DFT results

amorphous InGaZnO4 of low density (5.53 g/cm³), Zn atom (bonded to 4 O; 3.81 Å from the defect) at an O vacancy holding one H (charge -1; as H on metal; the missing O was bonded to 1 In and 2 Ga; nearest metals Ga at 1.6 Å, In at 2.3 Å, Ga at 2.6 Å, Zn at 3.5 Å and Ga at 3.5 Å) / LAK on r2SCAN geometries (remark: such values missed their lab check; a learned potential made the glass; metals trap two of the electrons, and in HSE06 such forms are almost never as stable as charge +1; includes a lasting rearrangement of the glass) / ⁶⁷Zn quadrupole coupling constant (C_Q) 39.7 MHz